Computed values

Formula; System; Theory; Remark; ICOHP(F-Hf), mean for added F bonded to 2 Hf [eV]; ⟨ICOBI⟩(F–Hf), added F, CN_Hf = 2
rearranged model of F-containing a-HfO2 with O replaced at an areal density of 5.0 nm⁻² by 2 F per O; 1.20 nm² surface cell; r2SCAN+rVV10; "a rebuilt layer, which a real surface needn't reach; from a provisional projection; one patch of a glass that a learned potential made"; -4.09; 0.41